Computed values

monoclinic La₆IrS₅ [C2/m] was studied in r2SCAN+rVV10, where its spectral reflectance R(λ) at 450 nm equals 29 %, its spectral reflectance R(λ) at 550 nm equals 14 %, its spectral reflectance R(λ) at 633 nm equals 27 % and its spectral reflectance R(λ) at 650 nm equals 32 %.

Within DFT-r2SCAN, Pd2CuGa [I4/mmm] is found to have a spectral reflectance R(λ) at 450 nm of 51 %, a spectral reflectance R(λ) at 550 nm of 56 %, a spectral reflectance R(λ) at 633 nm of 59 % and a spectral reflectance R(λ) at 650 nm of 60 %.

Within DFT-r2SCAN, La2AuSn8 [P4/mmm] is found to have a spectral reflectance R(λ) at 450 nm of 65 %, a spectral reflectance R(λ) at 550 nm of 72 %, a spectral reflectance R(λ) at 633 nm of 76 % and a spectral reflectance R(λ) at 650 nm of 76 %.

Within r2SCAN+rVV10, monoclinic Ta₂PtSe₄S₂ [C2/m] is found to have a spectral reflectance R(λ) at 450 nm of 33 %, a spectral reflectance R(λ) at 550 nm of 33 %, a spectral reflectance R(λ) at 633 nm of 32 % and a spectral reflectance R(λ) at 650 nm of 32 %.

Within DFT-r2SCAN, Ti3ZnCN [P-3m1] is found to have a spectral reflectance R(λ) at 450 nm of 52 %, a spectral reflectance R(λ) at 550 nm of 49 %, a spectral reflectance R(λ) at 633 nm of 50 % and a spectral reflectance R(λ) at 650 nm of 50 %.

Within r2SCAN+rVV10, monoclinic Y₄Sb₂AsS [P2/m] is found to have a spectral reflectance R(λ) at 450 nm of 34 %, a spectral reflectance R(λ) at 550 nm of 33 %, a spectral reflectance R(λ) at 633 nm of 34 % and a spectral reflectance R(λ) at 650 nm of 34 %.

orthorhombic Sc₂AuS [Cmcm] was studied in DFT-r2SCAN, where its spectral reflectance R(λ) at 450 nm equals 35 %, its spectral reflectance R(λ) at 550 nm equals 44 %, its spectral reflectance R(λ) at 633 nm equals 52 % and its spectral reflectance R(λ) at 650 nm equals 52 %.

LaSn [Cmmm] was studied in DFT-r2SCAN, where its spectral reflectance R(λ) at 450 nm equals 55 %, its spectral reflectance R(λ) at 550 nm equals 56 %, its spectral reflectance R(λ) at 633 nm equals 58 % and its spectral reflectance R(λ) at 650 nm equals 58 %.

Within DFT-r2SCAN, orthorhombic HfZr₂Rh₂PdAl₃ [Amm2] is found to have a spectral reflectance R(λ) at 450 nm of 52 %, a spectral reflectance R(λ) at 550 nm of 58 %, a spectral reflectance R(λ) at 633 nm of 57 % and a spectral reflectance R(λ) at 650 nm of 57 %.

tetragonal Pr₂Bi [I4/mmm] was studied in r2SCAN+rVV10, where its spectral reflectance R(λ) at 450 nm equals 41 %, its spectral reflectance R(λ) at 550 nm equals 44 %, its spectral reflectance R(λ) at 633 nm equals 40 % and its spectral reflectance R(λ) at 650 nm equals 39 %.

Within DFT-r2SCAN, tetragonal HfRh₆Sb [P4/mmm] is found to have a spectral reflectance R(λ) at 450 nm of 59 %, a spectral reflectance R(λ) at 550 nm of 65 %, a spectral reflectance R(λ) at 633 nm of 64 % and a spectral reflectance R(λ) at 650 nm of 64 %.

Within DFT-r2SCAN, tetragonal Y₂TaNi₉ [P4/mmm] is found to have a spectral reflectance R(λ) at 450 nm of 61 %, a spectral reflectance R(λ) at 550 nm of 60 %, a spectral reflectance R(λ) at 633 nm of 64 % and a spectral reflectance R(λ) at 650 nm of 64 %.

Within DFT-r2SCAN, orthorhombic Y₃Mg₄Au₄ [Immm] is found to have a spectral reflectance R(λ) at 450 nm of 62 %, a spectral reflectance R(λ) at 550 nm of 65 %, a spectral reflectance R(λ) at 633 nm of 63 % and a spectral reflectance R(λ) at 650 nm of 64 %.

tetragonal ZrTiIn₂ [P4/mmm] was studied in DFT-r2SCAN, where its spectral reflectance R(λ) at 450 nm equals 44 %, its spectral reflectance R(λ) at 550 nm equals 47 %, its spectral reflectance R(λ) at 633 nm equals 49 % and its spectral reflectance R(λ) at 650 nm equals 49 %.

Within r2SCAN+rVV10, Zr5P2Se4 [R-3m] is found to have a spectral reflectance R(λ) at 450 nm of 39 %, a spectral reflectance R(λ) at 550 nm of 54 %, a spectral reflectance R(λ) at 633 nm of 53 % and a spectral reflectance R(λ) at 650 nm of 53 %.

Within DFT-r2SCAN, orthorhombic HoRhGe₂ [Immm] is found to have a spectral reflectance R(λ) at 450 nm of 46 %, a spectral reflectance R(λ) at 550 nm of 46 %, a spectral reflectance R(λ) at 633 nm of 46 % and a spectral reflectance R(λ) at 650 nm of 46 %.